First-principles data

Crystal	Space group	System	Functional	Result
MgCu2SiS4	Pmn21	Ru substituting for Si, 1 in 4	RS-DDH	theoretical electronic gap between occupied and empty levels 1.784 eV
cubic Ga4As3Bi	P-43m, #215	point defect Sn_Bi, 1 in 4	MS0	theoretical electronic gap between occupied and empty levels 0.000 eV
monoclinic Hg3ZnSe2Te2	Pm, #6	neutral point defect Vac_Zn, 32-atom cell	r2SCAN	theoretical electronic gap between occupied and empty levels 0.000 eV
orthorhombic Ca3SiO	Imma, #74	point defect Ir_Ca (10-fold site), 1 in 18	HSE06	theoretical electronic gap between occupied and empty levels 0.000 eV
orthorhombic SrTi2Nb2O6	Cmmm, #65	-	HSE06	theoretical electronic gap between occupied and empty levels 0.154 eV
monoclinic Rb3KAg2Sb2	Pm, #6	point defect Ge_Sb (site 2 of 2), 1 in 8	HSE06	theoretical electronic gap between occupied and empty levels 0.883 eV; total spin magnetic moment of the cell 1 μ_B; largest local spin magnetic moment μ_spin 0.237 μ_B
trigonal CsRbCdHgSb2	P3m1, #156	point defect In_Hg, 1 in 4	HSE06	theoretical electronic gap between occupied and empty levels 0.000 eV
monoclinic Mo4S7Te	Cm, #8	neutral point defect Vac_S (site 4 of 7), 24-atom cell	r2SCAN+D3(BJ)	theoretical electronic gap between occupied and empty levels 0.166 eV
orthorhombic CdSnAsSb	I212121, #24	neutral point defect Cd_Sb, 32-atom cell	HSE06	theoretical electronic gap between occupied and empty levels 0.000 eV
monoclinic CsAgTeS3	P21/c, #14	point defect P_S (site 3 of 3), 1 in 12	M11	theoretical electronic gap between occupied and empty levels 5.483 eV; total spin magnetic moment of the cell 1 μ_B; largest local spin magnetic moment μ_spin 0.315 μ_B
Sr3GeN3	R-3	-	HSE06	theoretical electronic gap between occupied and empty levels 0.791 eV
Pb6SnSe2Te5	I4mm	As substituting for Te (site 1 of 5), 4% As	HSE06	theoretical electronic gap between occupied and empty levels 0.000 eV
trigonal In3PSb2	P3m1, #156	neutral point defect In_P (site 1 of 2), 36-atom cell	LDA	theoretical electronic gap between occupied and empty levels 0.000 eV
W4MoS6Te4	-	point defect Cl_S (site 2 of 6) in a sheet, 1 in 18	PBEsol	theoretical electronic gap between occupied and empty levels 0.000 eV
monoclinic In2GaN3	Cc, #9	point defect Pb_Ga, 1 in 6	SOGGA	theoretical electronic gap between occupied and empty levels 0.000 eV
Cd5HgSeTe5	P3m1	neutral Te interstitial, 36-atom cell	LDA	theoretical electronic gap between occupied and empty levels 0.090 eV